Calculated properties

- CrSnO2 (P6_3/mmc, #194), Sb-for-Sn substitution, 1/8 substitution: HSE DOS near E_F (about ±0.4 eV) 0.092 states/eV per atom, spin polarization around the Fermi energy -0.67 %, total magnetic moment per cell 23.75 μ_B, largest atomic spin magnetic moment 2.670 μ_B
- Zr5Te6 (P-3m1), Ru substituting for Zr (site 1 of 4), 1 in 15: GGA-PBEsol DOS near E_F (about ±0.4 eV) 0.673 states/eV per atom
- InBi2Se4 (Pbam, #55): GGA-PBEsol DOS near E_F (about ±0.4 eV) 0.292 states/eV per atom
- Ir3PtCu4 (C2/m, #12), Mn-for-Cu substitution (next to 6 Cu and 6 Ir), 1/16 substitution: r²SCAN DOS near E_F (about ±0.4 eV) 0.931 states/eV per atom, spin polarization around the Fermi energy -13.25 %, largest atomic spin magnetic moment 3.771 μ_B
- Nb2V3Ru3 (Cmmm, #65): r²SCAN DOS near E_F (about ±0.4 eV) 0.902 states/eV per atom
- YRh3Cu2 (P6/mmm, #191), La-for-Y substitution, 1/6 substitution: r²SCAN DOS near E_F (about ±0.4 eV) 0.887 states/eV per atom
- YGe (C2/c, #15): HISS DOS near E_F (about ±0.4 eV) 0.490 states/eV per atom
- tetragonal Pt3Al (P4/mbm, #127), Fe-for-Al substitution, 1/8 substitution: GGA-PBEsol DOS near E_F (about ±0.4 eV) 0.572 states/eV per atom, spin polarization around the Fermi energy -1.76 %, total magnetic moment per cell 4.639 μ_B, largest atomic spin magnetic moment 3.385 μ_B
- Au2Cu2SnBi (I4mm, #107), Ag-for-Au substitution (next to 1 Au, 4 Bi, 4 Cu and 1 Sn), 1/10 substitution: GGA-PBEsol DOS near E_F (about ±0.4 eV) 0.343 states/eV per atom
- Ca2Ag2Al3Ga3 (C2, #5): LDA DOS near E_F (about ±0.4 eV) 0.333 states/eV per atom
- Sc6Te5BrS6 (P-1, #2), distant dopant pair: MS0 DOS near E_F (about ±0.4 eV) 0.248 states/eV per atom
- Pt6Cu2Zn (Fmmm, #69): r²SCAN DOS near E_F (about ±0.4 eV) 0.831 states/eV per atom
- Sn3Si5C3Ge5 (Pm, #6), neutral antisite C on the Ge sublattice (site 2 of 5), 32-atom simulation cell: GGA-PBEsol DOS near E_F (about ±0.4 eV) 0.129 states/eV per atom
- AlB2-type ZrB2: AM05 DOS near E_F (about ±0.4 eV) 0.107 states/eV per atom
- Hf6NiPd5Ga6 (P-6, #174), middle dopant pair: r2SCAN+rVV10 DOS near E_F (about ±0.4 eV) 0.366 states/eV per atom, E_int of the pair (< 0 for attraction) -0.019 eV
- HfCr3 (C2/m, #12), Sc-for-Hf substitution (16-fold site), 1/9 substitution: HSE DOS near E_F (about ±0.4 eV) 0.490 states/eV per atom
- YAgIn5 (P4/mmm, #123): HSE DOS near E_F (about ±0.4 eV) 0.367 states/eV per atom
- Ca2AgAl7 (P4mm), neutral Al vacancy (site 4 of 5), 40-atom cell: r²SCAN DOS near E_F (about ±0.4 eV) 0.277 states/eV per atom
- Ti5Al2CN2 (R-3m), Pb substituting for Ti (next to 6 N), 1 in 20: r2SCAN+rVV10+SOC DOS near E_F (about ±0.4 eV) 0.430 states/eV per atom
- Fe3PtPd2 (Pmmm), neutral Pt-on-Fe antisite (next to 4 Fe and 8 Pd), 36-atom cell: GGA-PBEsol DOS near E_F (about ±0.4 eV) 0.775 states/eV per atom, spin polarization around the Fermi energy -46.25 %, total magnetic moment per cell 56.44 μ_B, largest atomic spin magnetic moment 3.037 μ_B
- Sc8SnSb5 (I-4, #82): HSE DOS near E_F (about ±0.4 eV) 0.812 states/eV per atom
- HfTiAu2 (C2/m): HISS DOS near E_F (about ±0.4 eV) 0.329 states/eV per atom, spin polarization around the Fermi energy -5.21 %, largest atomic spin magnetic moment 1.397 μ_B, E_mix (ref. TiAu and HfAu, both Pmma) -110.7 meV/atom
- BaRh6Ge4 (P-6m2, #187), neutral missing Ge atom (9-fold site), 33-atom simulation cell: SOGGA DOS near E_F (about ±0.4 eV) 0.689 states/eV per atom
- FeCoHfSi2 (I-4m2), Au substituting for Co, 1 in 5: r²SCAN DOS near E_F (about ±0.4 eV) 0.430 states/eV per atom